{"formula": "bare (101̄0) face of AlN", "case": "adsorbed HfCp(NMe2)3 (with a ligand detached from its metal), areal coverage of 0.59 per square nanometer", "xc": "r2SCAN on r2SCAN+rVV10 geometries", "remark": "partly dissociated, with a bond stretched by over 18%; at best metastable, as a reacted form is lower", "vacuum-level shift upon adsorption (vs. the adsorbate-free surface) [eV]": -0.86}
{"formula": "hydroxylated hexagonal La₂O₃(0001) with a surface OH concentration of 10.0 × 10¹⁴ cm⁻²", "case": "adsorbed product of the step OH* + H2S → SH* + H2O, areal coverage of 0.83 per square nanometer", "xc": "r2SCAN on r2SCAN+rVV10 geometries", "remark": "one of several forms of this termination; the surface is metastable, as it has a lower form; the product may have lower forms", "vacuum-level shift upon adsorption (vs. the adsorbate-free surface) [eV]": 0.40}
{"formula": "C-type (bixbyite) In₂O₃(111) without adsorbates", "case": "intact adsorbed EtOH, areal coverage of 0.56 per square nanometer", "xc": "r2SCAN on r2SCAN+rVV10 geometries", "vacuum-level shift upon adsorption (vs. the adsorbate-free surface) [eV]": -0.41}
{"formula": "bare anatase TiO2(101)", "case": "adsorbed product of the step AlMe2* → AlMe* + Me* (earlier: AlMe3 monomer dissociates at its bond to Me), coverage 0.86 per nm²", "xc": "r2SCAN on r2SCAN+rVV10 geometries", "remark": "the product may have lower forms", "vacuum-level shift upon adsorption (vs. the adsorbate-free surface) [eV]": -0.10}
{"formula": "α-cristobalite SiO2(101) with 4.9 single silanols per nm²", "case": "intact adsorbed ZrCp(NMe2)3, coverage 0.61 per nm²", "xc": "r2SCAN on r2SCAN+rVV10 geometries", "remark": "at best metastable, as a reacted form is lower", "vacuum-level shift upon adsorption (vs. the adsorbate-free surface) [eV]": -1.02}
{"formula": "hydroxylated (1̄11) surface of monoclinic HfO₂ (2.3 terminal OH/nm², 2.3 bridging OH/nm², 2.3 H₂O/nm²)", "case": "reacted F2 (split into 2 × F (on Hf)), areal coverage of 0.76 per square nanometer", "xc": "r2SCAN on r2SCAN+rVV10 geometries", "remark": "other products may be lower", "vacuum-level shift upon adsorption (vs. the adsorbate-free surface) [eV]": 0.27}
{"formula": "Ge(100)-(2×1), with one H on each dimer atom", "case": "reacted InMe3 (split into C2H6In (on Ge) and CH3 (on Ge)), coverage 0.78 per nm²", "xc": "r2SCAN on r2SCAN+rVV10 geometries", "remark": "other products may be lower", "vacuum-level shift upon adsorption (vs. the adsorbate-free surface) [eV]": -0.39}
{"formula": "bare (100) face of MgO", "case": "reacted NF3 (split into FN (on Mg and O) and 2 × F (on Mg)), areal coverage of 0.71 per square nanometer", "xc": "r2SCAN on r2SCAN+rVV10 geometries", "remark": "other products may be lower", "vacuum-level shift upon adsorption (vs. the adsorbate-free surface) [eV]": 1.23}
{"formula": "α-Al₂O₃(11̄02) after hydroxylation, with 4.1 OH/nm² in terminal and 4.1 OH/nm² in bridging positions", "case": "intact adsorbed acetylacetone (enol), areal coverage of 0.82 per square nanometer", "xc": "r2SCAN on r2SCAN+rVV10 geometries", "remark": "at best metastable, as a reacted form is lower", "vacuum-level shift upon adsorption (vs. the adsorbate-free surface) [eV]": -0.78}
{"formula": "bare (101̄0) face of GaN", "case": "intact adsorbed hexafluorobutadiene, areal coverage of 1.01 per square nanometer", "xc": "r2SCAN on r2SCAN+rVV10 geometries", "vacuum-level shift upon adsorption (vs. the adsorbate-free surface) [eV]": 1.24}
{"formula": "bare (110) face of GaAs", "case": "intact adsorbed MgCp2, areal coverage of 0.74 per square nanometer", "xc": "r2SCAN on r2SCAN+rVV10 geometries", "remark": "partly dissociated, with a bond stretched by over 18%", "vacuum-level shift upon adsorption (vs. the adsorbate-free surface) [eV]": -0.35}
{"formula": "bare a-InGaZnO₄", "case": "adsorbed product of the step Hf(NMe2)3* → Hf(NMe2)2* + NMe2* (earlier: Hf(NMe2)4 dissociates at its bond to NMe2), areal coverage of 0.86 per square nanometer", "xc": "r2SCAN on r2SCAN+rVV10 geometries", "remark": "one small patch, and a learned potential made the glass; the product may have lower forms", "vacuum-level shift upon adsorption (vs. the adsorbate-free surface) [eV]": -1.08}